{"formula": "potassium rhodium phosphide (KRhP)", "sg": "P4/nmm", "xc": "r2SCAN", "shear modulus [GPa]": 14, "Young's modulus [GPa]": 35}
{"formula": "cubic Laves phase YIr2", "xc": "r2SCAN", "shear modulus [GPa]": 91.7, "Young's modulus [GPa]": 241}
{"formula": "W-Re-Pt compound WRePt2", "sg": "Cmcm", "xc": "r2SCAN", "shear modulus [GPa]": 153, "Young's modulus [GPa]": 398}
{"formula": "Lu-Zr-Rh-Zn compound LuZrRhZn", "sg": "P4/nmm", "xc": "r2SCAN", "shear modulus [GPa]": 31, "Young's modulus [GPa]": 85}
{"formula": "Mg-Au-Ga compound MgAuGa", "sg": "P-62m", "xc": "r2SCAN", "shear modulus [GPa]": 34, "Young's modulus [GPa]": 90}
{"formula": "Ni-Ga compound Ni7Ga", "sg": "Fm-3m", "xc": "PBE", "shear modulus [GPa]": 82, "Young's modulus [GPa]": 215}
{"formula": "molybdenum cobalt nickel boride (MoCoNi3B5)", "sg": "Amm2", "case": "spin-unpolarized", "xc": "r2SCAN", "shear modulus [GPa]": 131, "Young's modulus [GPa]": 340}
{"formula": "Mg2CdAs2", "sg": "Pm", "xc": "r2SCAN+rVV10", "shear modulus [GPa]": 18, "Young's modulus [GPa]": 49}
{"formula": "barium strontium cerium oxide (BaSrCe2O6)", "sg": "R3", "xc": "r2SCAN", "shear modulus [GPa]": 36, "Young's modulus [GPa]": 95}
{"formula": "Hf-Ir-Be compound HfIr2Be3", "sg": "P6/mmm", "xc": "PBE", "shear modulus [GPa]": 74.9, "Young's modulus [GPa]": 199}
{"formula": "Cu2GaSe2I", "sg": "I-4m2", "xc": "r2SCAN+rVV10", "shear modulus [GPa]": 25, "Young's modulus [GPa]": 65}
{"formula": "cesium lead gadolinium sulfide (CsPbGdS4)", "sg": "P2_1", "xc": "r2SCAN+rVV10", "shear modulus [GPa]": 12, "Young's modulus [GPa]": 31}
{"formula": "copper tungsten selenide (Cu4WSe5)", "sg": "I-4", "xc": "r2SCAN+rVV10", "shear modulus [GPa]": 16, "Young's modulus [GPa]": 34}
{"formula": "CoMnO3(OH)", "sg": "Pm", "xc": "r2SCAN+rVV10", "shear modulus [GPa]": 146, "Young's modulus [GPa]": 358}
{"formula": "sodium lithium niobium oxide (Na2LiNbO4)", "sg": "Pc", "xc": "r2SCAN", "shear modulus [GPa]": 20.6, "Young's modulus [GPa]": 54}
{"formula": "PON", "sg": "Pmn21", "xc": "r2SCAN", "shear modulus [GPa]": 88, "Young's modulus [GPa]": 201}